Calculated properties

Hf₂WIrO₈ (space group Cmm2, #35), neutral hafnium vacancy defect (VHf) (site 2 of 2), 24-atom host supercell, chemical potentials taken from the elemental phases / DFT (PBEsol) / formation energy: 7.3 eV
Ta2Nb4As3P3 (space group Cm), neutral Ta vacancy (next to 2 As and 4 P), 36-atom cell, from the pure elements / hybrid DFT (HSE06) (remark: doubtful: it includes the strain energy of another functional's geometry) / formation energy: 4.4 eV
HfPd₄In₃ (space group I4/mmm, #139), neutral antisite indium on the palladium sublattice (InPd), 32-atom host supercell, chemical potentials taken from the elemental phases / OFR2 (remark: doubtful: it includes the strain energy of another functional's geometry) / formation energy: 2.1 eV
CrPd₆Sn (space group P4/mmm, #123), neutral palladium vacancy defect (VPd) (next to 8 Pd and 4 Sn), 32-atom host supercell, chemical potentials taken from the elemental phases / DFT (r2SCAN) / formation energy: 0.8 eV
Ti2AlC (space group R-3m), neutral Al vacancy, 28-atom cell, from the pure elements / hybrid DFT (HSE06) (remark: doubtful: it includes the strain energy of another functional's geometry) / formation energy: 2.5 eV
Sr3CaFe4O12 (space group P4/mmm), neutral O vacancy (site 2 of 3), 40-atom cell, from the pure elements / DFT (PBEsol) / formation energy: 2.1 eV
Pd₅CuSe₈ (space group I-4m2, #119), neutral carbon interstitial (Cᵢ), 28-atom host supercell, chemical potentials taken from the elemental phases / r²SCAN+SOC (remark: doubtful: it includes the strain energy of another functional's geometry) / formation energy: 3.5 eV
ordered ZnS₀.₂₅Te₀.₇₅ (space group P1, #1), neutral sulfur vacancy defect (VS), 32-atom host supercell, chemical potentials taken from the elemental phases / OFR2 (remark: doubtful: it includes the strain energy of another functional's geometry) / formation energy: 3.5 eV
Ti2Sn3S6Se4 (space group P3m1), neutral S vacancy (site 2 of 6), 45-atom cell, from the pure elements / MACE-MPA-0+D3(BJ) (machine-learned potential) / formation energy: 2.2 eV
TaMo4Si3 (space group C2/c), neutral Mo-on-Ta antisite, 32-atom cell, from the pure elements / DFT (PBEsol) / formation energy: -0.1 eV
CuMnSeTe (space group Cm, #8), neutral interstitial selenium (Seᵢ), 32-atom host supercell, chemical potentials taken from the elemental phases / DFT (PBEsol) / formation energy: -0.1 eV
Sr₂Ir₄GeSb₃ (space group P-4m2, #115), neutral antisite germanium on the iridium sublattice (GeIr) (site 3 of 3), 30-atom host supercell, chemical potentials taken from the elemental phases / DFT (PBEsol) / formation energy: 0.8 eV
ordered Hf₀.₇₅Ti₀.₂₅N (space group C2/m, #12), neutral hafnium vacancy defect (VHf) (site 3 of 4), 48-atom host supercell, chemical potentials taken from the elemental phases / DFT (PBEsol) / formation energy: 3.0 eV
Hg₃Zn₂Se₂Te₃ (space group Cm, #8), neutral antisite mercury on the zinc sublattice (HgZn) (next to 2 Se and 2 Te), 30-atom host supercell, chemical potentials taken from the elemental phases / hybrid DFT (HSE06) (remark: doubtful: it includes the strain energy of another functional's geometry) / formation energy: 0.8 eV
InGa₄BP₆ (space group P1, #1), neutral phosphorus vacancy defect (VP) (site 4 of 6), 24-atom host supercell, chemical potentials taken from the elemental phases / hybrid DFT (HSE06) (remark: doubtful: it includes the strain energy of another functional's geometry) / formation energy: 2.8 eV
monazite-type lanthanum arsenate, neutral oxygen vacancy defect (VO) (site 4 of 4), 24-atom host supercell, chemical potentials taken from the elemental phases / hybrid DFT (HSE06) / formation energy: 2.5 eV